Computed values

K7AsS2 (space group Cmcm), (131) surface, against: water by band alignment in DD-RSH-CAM (as a correction to r2SCAN+rVV10) => CBM energy above the H⁺/H₂ level at pH 7 (DD-RSH-CAM) 3.88 eV, VBM depth below the O₂/H₂O level at pH 7 (DD-RSH-CAM) -2.84 eV, DD-RSH-CAM minimum band-edge margin for straddling the water redox potentials at neutral pH -2.84 eV